Crystal & Symmetry & System & Functional & Remark & Surface energy γ [J m-2] & measured \\
\hline
CaSi₂Zr (010) & Amm2 & t_film = 4.1 Å & GGA-PBE & - & 1.4 & - \\
TaMoCN & P3m1 & (11-20) surface, 8.7 Å film & GGA-PBEsol & - & 2.9 & - \\
wurtzite AlAs (101̄0) & P6₃mc & t_film = 6.9 Å & DFT-LDA & - & 0.8 & - \\
Mo₂Nb₂W (110) & C2/m & t_film = 8.5 Å & r²SCAN & doubtful: it includes the strain energy of another functional's geometry & 3.0 & - \\
CrNiTe2 & P-3m1 & (11-20) surface, 8.0 Å film & PET-OMat-S (machine-learned potential) & - & 0.5 & - \\
alpha-ClCs (110) & Pm3̄m & t_film = 8.6 Å & revTPSS & doubtful: it includes the strain energy of another functional's geometry & 0.1 & - \\
t-O₂Zr (100) & - & t_film = 3.6 Å & revPBE & - & 0.7 & O2Zr (tetragonal, P42/nmc): mean surface energy = 0.9 J/m² (nanostructure, surface enthalpy, nanocrystalline samples, area from XRD crystallite size, oxide melt solution calorimetry) \\
C₂SiW (112̄0) & P3m1 & t_film = 4.6 Å & DFT-LDA & doubtful: it includes the strain energy of another functional's geometry & 2.5 & - \\
PdIn & Pm-3m & (110) surface, 9.2 Å film & GGA-PBEsol & - & 0.9 & - \\
Cs3HBr2 & P-6m2 & (11-20) surface, 7.3 Å film & PBE+D3 & doubtful: it includes the strain energy of another functional's geometry & 0.3 & - \\
B₃N₂P (010) & Cm & t_film = 4.0 Å & MACE-MPA-0 (machine-learned potential) & doubtful & 1.8 & - \\
Pb₃S₂Se₃Sn₂ (112̄0) & R3̄m & t_film = 8.6 Å & SevenNet-0 (machine-learned potential) & - & 0.2 & - \\
ilmenite NaO₃Sb (112̄0) & - & t_film = 8.0 Å & optB88-vdW & doubtful: it includes the strain energy of another functional's geometry & 1.2 & - \\
Co₂HfSi₂ (100) & I4/mmm & t_film = 3.7 Å & PET-MAD-S 1.6 (machine-learned potential) & - & 2.6 & - \\
ordered In₀.₄Ga₀.₄Al₀.₂As (112̄0) & R3m & t_film = 8.4 Å & PET-MAD-S 1.6 (machine-learned potential) & - & 0.6 & - \\
GeSnW (100) & C2/m & t_film = 8.6 Å & GGA-PBEsol & - & 1.3 & - \\